Calculated properties

At the r²SCAN level, Pt5VP [No. 123] shows a real part of the dielectric function at 633 nm of 11 and an imaginary permittivity ε″ at 633 nm of 30. According to r²SCAN, Ni2FeAl [I4/mmm] has a nearest-neighbour Ni–Al distance of 2.48 Å and a nearest-neighbour Ni–Fe distance of 2.48 Å.